First-principles data

Q: What does r²SCAN+rVV10 give for amorphous Si50La21Ti19Al10 oxide (remark: a learned potential made the glass)?
A: The harmonic vibrational heat capacity per unit mass at 500 K is 0.696 J/g·K and the harmonic vibrational heat capacity per unit mass at 600 K is 0.732 J/g·K.

Q: What does r²SCAN+rVV10 give for non-crystalline Sn<sub>9</sub>Sb<sub>23</sub>Te<sub>68</sub> (remark: a learned potential made the glass)?
A: The harmonic vibrational heat capacity per unit mass at 100 K is 0.170 J/g·K, the harmonic vibrational heat capacity per unit mass at 150 K is 0.185 J/g·K, the harmonic vibrational heat capacity per unit mass at 200 K is 0.191 J/g·K, the harmonic vibrational heat capacity per unit mass at 250 K is 0.193 J/g·K, the harmonic vibrational heat capacity per unit mass at 300 K is 0.195 J/g·K and the harmonic vibrational heat capacity per unit mass at 400 K is 0.197 J/g·K.